DFT results

Q: What does r²SCAN + spin-orbit coupling give for electrons in YAg2SbS4 [P2/m] (remark: The undoped crystal's own electrons and holes change the coefficient by 10 μV/K or more up to 10¹⁸ per cm³ at 600 K and up to 10¹⁹ at 900 K, and the second set's often at heavier doping and lower temperature too. Those values hang on the gap, and on giving electrons and holes the same relaxation time. r2SCAN usually makes a gap too narrow. HSE06 gives these bands a gap of 0.79 eV)?
A: The Seebeck coefficient at 900 K and a carrier concentration of 1e+18 cm⁻³ is -64 μV K⁻¹, the Seebeck coefficient at 900 K and a carrier concentration of 1e+19 cm⁻³ is -334 μV K⁻¹, the Seebeck coefficient at 900 K and a carrier concentration of 1e+20 cm⁻³ is -235 μV K⁻¹ and the Seebeck coefficient at 900 K and a carrier concentration of 1e+21 cm⁻³ is -98 μV K⁻¹.

Task: estimate the HSE06 + spin-orbit coupling result for holes in the valence band of α-zinc orthovanadate.
Answer: Seebeck coefficient at 900 K and a carrier concentration of 1e+18 cm⁻³ 771 μV K⁻¹, Seebeck coefficient at 900 K and a carrier concentration of 1e+19 cm⁻³ 573 μV K⁻¹, Seebeck coefficient at 900 K and a carrier concentration of 1e+20 cm⁻³ 377 μV K⁻¹ and Seebeck coefficient at 900 K and a carrier concentration of 1e+21 cm⁻³ 195 μV K⁻¹

Q: What does HSE06 + spin-orbit coupling give for conduction electrons in zinc indium aluminum selenide (ZnInAlSe4) [No. 82]?
A: The Seebeck coefficient at 900 K and a carrier concentration of 1e+18 cm⁻³ is -435 μV K⁻¹, the Seebeck coefficient at 900 K and a carrier concentration of 1e+19 cm⁻³ is -245 μV K⁻¹ and the Seebeck coefficient at 900 K and a carrier concentration of 1e+20 cm⁻³ is -111 μV K⁻¹.

Q: What does r²SCAN + spin-orbit coupling give for holes in the valence band of high-temperature monoclinic bismuth phosphate?
A: The Seebeck coefficient at 900 K and a carrier concentration of 1e+18 cm⁻³ is 756 μV K⁻¹, the Seebeck coefficient at 900 K and a carrier concentration of 1e+19 cm⁻³ is 558 μV K⁻¹, the Seebeck coefficient at 900 K and a carrier concentration of 1e+20 cm⁻³ is 363 μV K⁻¹ and the Seebeck coefficient at 900 K and a carrier concentration of 1e+21 cm⁻³ is 186 μV K⁻¹.

Q: What does r²SCAN + spin-orbit coupling give for holes in the valence band of AgPSe3 [No. 12] (remark: The undoped crystal's own electrons and holes change the coefficient by 10 μV/K or more up to 10¹⁹ per cm³ at 900 K, and the second set's often at heavier doping and lower temperature too. Those values hang on the gap, and on giving electrons and holes the same relaxation time. r2SCAN usually makes a gap too narrow. HSE06 gives these bands a gap of 1.53 eV)?
A: The Seebeck coefficient at 900 K and a carrier concentration of 1e+18 cm⁻³ is 298 μV K⁻¹, the Seebeck coefficient at 900 K and a carrier concentration of 1e+19 cm⁻³ is 548 μV K⁻¹, the Seebeck coefficient at 900 K and a carrier concentration of 1e+20 cm⁻³ is 365 μV K⁻¹ and the Seebeck coefficient at 900 K and a carrier concentration of 1e+21 cm⁻³ is 174 μV K⁻¹.

Task: estimate the r²SCAN + spin-orbit coupling result for holes in the valence band of Bi4O4Se3 [No. 38] (remark: The undoped crystal's own electrons and holes change the coefficient by 10 μV/K or more up to 10¹⁹ per cm³ at 600 K and up to 10¹⁹ at 900 K, and the second set's often at heavier doping and lower temperature too. Those values hang on the gap, and on giving electrons and holes the same relaxation time. r2SCAN usually makes a gap too narrow. HSE06 gives these bands a gap of 0.71 eV).
Answer: Seebeck coefficient at 900 K and a carrier concentration of 1e+18 cm⁻³ 100 μV K⁻¹, Seebeck coefficient at 900 K and a carrier concentration of 1e+19 cm⁻³ 190 μV K⁻¹, Seebeck coefficient at 900 K and a carrier concentration of 1e+20 cm⁻³ 211 μV K⁻¹ and Seebeck coefficient at 900 K and a carrier concentration of 1e+21 cm⁻³ 47 μV K⁻¹

Q: What does HSE06 + spin-orbit coupling give for conduction electrons in Ca3Li4Si2N6 [No. 12]?
A: The Seebeck coefficient at 900 K and a carrier concentration of 1e+18 cm⁻³ is -627 μV K⁻¹, the Seebeck coefficient at 900 K and a carrier concentration of 1e+19 cm⁻³ is -429 μV K⁻¹, the Seebeck coefficient at 900 K and a carrier concentration of 1e+20 cm⁻³ is -236 μV K⁻¹ and the Seebeck coefficient at 900 K and a carrier concentration of 1e+21 cm⁻³ is -76 μV K⁻¹.

Q: What does HSE06 + spin-orbit coupling give for holes in the valence band of tetragonal silver tantalate?
A: The Seebeck coefficient at 900 K and a carrier concentration of 1e+18 cm⁻³ is 847 μV K⁻¹, the Seebeck coefficient at 900 K and a carrier concentration of 1e+19 cm⁻³ is 649 μV K⁻¹, the Seebeck coefficient at 900 K and a carrier concentration of 1e+20 cm⁻³ is 452 μV K⁻¹ and the Seebeck coefficient at 900 K and a carrier concentration of 1e+21 cm⁻³ is 266 μV K⁻¹.

Task: estimate the HSE06 + spin-orbit coupling result for holes in the valence band of silver hexafluorotantalate [No. 163] (remark: The holes are so heavy that they may hop rather than move in bands, which the calculation assumes).
Answer: Seebeck coefficient at 900 K and a carrier concentration of 1e+18 cm⁻³ 871 μV K⁻¹, Seebeck coefficient at 900 K and a carrier concentration of 1e+19 cm⁻³ 673 μV K⁻¹, Seebeck coefficient at 900 K and a carrier concentration of 1e+20 cm⁻³ 474 μV K⁻¹ and Seebeck coefficient at 900 K and a carrier concentration of 1e+21 cm⁻³ 274 μV K⁻¹

Task: estimate the r²SCAN + spin-orbit coupling result for conduction electrons in Ruddlesden-Popper Al2Sm2SrO7.
Answer: Seebeck coefficient at 900 K and a carrier concentration of 1e+18 cm⁻³ -572 μV K⁻¹, Seebeck coefficient at 900 K and a carrier concentration of 1e+19 cm⁻³ -375 μV K⁻¹, Seebeck coefficient at 900 K and a carrier concentration of 1e+20 cm⁻³ -188 μV K⁻¹ and Seebeck coefficient at 900 K and a carrier concentration of 1e+21 cm⁻³ -56 μV K⁻¹

Q: What does hybrid DFT (HSE06) give for conduction electrons in bixbyite dysprosia?
A: The Seebeck coefficient at 900 K and a carrier concentration of 1e+18 cm⁻³ is -543 μV K⁻¹, the Seebeck coefficient at 900 K and a carrier concentration of 1e+19 cm⁻³ is -346 μV K⁻¹ and the Seebeck coefficient at 900 K and a carrier concentration of 1e+20 cm⁻³ is -163 μV K⁻¹.

Task: estimate the HSE06 + spin-orbit coupling result for holes in the valence band of barium tin oxide (Ba4Sn2O) [No. 11].
Answer: Seebeck coefficient at 900 K and a carrier concentration of 1e+18 cm⁻³ -23 μV K⁻¹, Seebeck coefficient at 900 K and a carrier concentration of 1e+19 cm⁻³ -20 μV K⁻¹, Seebeck coefficient at 900 K and a carrier concentration of 1e+20 cm⁻³ 10 μV K⁻¹ and Seebeck coefficient at 900 K and a carrier concentration of 1e+21 cm⁻³ 32 μV K⁻¹

Task: estimate the HSE06 + spin-orbit coupling result for conduction electrons in strontium thorium bromide (SrThBr6) [No. 51].
Answer: Seebeck coefficient at 900 K and a carrier concentration of 1e+18 cm⁻³ -700 μV K⁻¹, Seebeck coefficient at 900 K and a carrier concentration of 1e+19 cm⁻³ -501 μV K⁻¹, Seebeck coefficient at 900 K and a carrier concentration of 1e+20 cm⁻³ -304 μV K⁻¹ and Seebeck coefficient at 900 K and a carrier concentration of 1e+21 cm⁻³ -116 μV K⁻¹

Task: estimate the HSE06 + spin-orbit coupling result for holes in the valence band of calcium tin telluride (CaSn4Te5) [No. 139].
Answer: Seebeck coefficient at 900 K and a carrier concentration of 1e+18 cm⁻³ 131 μV K⁻¹, Seebeck coefficient at 900 K and a carrier concentration of 1e+19 cm⁻³ 258 μV K⁻¹, Seebeck coefficient at 900 K and a carrier concentration of 1e+20 cm⁻³ 183 μV K⁻¹ and Seebeck coefficient at 900 K and a carrier concentration of 1e+21 cm⁻³ 70 μV K⁻¹

Task: estimate the r²SCAN + spin-orbit coupling result for holes in the valence band of cadmium zinc selenide (CdZn3Se4) [No. 38].
Answer: Seebeck coefficient at 900 K and a carrier concentration of 1e+18 cm⁻³ 672 μV K⁻¹, Seebeck coefficient at 900 K and a carrier concentration of 1e+19 cm⁻³ 475 μV K⁻¹, Seebeck coefficient at 900 K and a carrier concentration of 1e+20 cm⁻³ 284 μV K⁻¹ and Seebeck coefficient at 900 K and a carrier concentration of 1e+21 cm⁻³ 127 μV K⁻¹

Task: estimate the HSE06 + spin-orbit coupling result for electrons in Ag3Hg2In3Te8 [P-4].
Answer: Seebeck coefficient at 900 K and a carrier concentration of 1e+18 cm⁻³ -248 μV K⁻¹ and Seebeck coefficient at 900 K and a carrier concentration of 1e+19 cm⁻³ -143 μV K⁻¹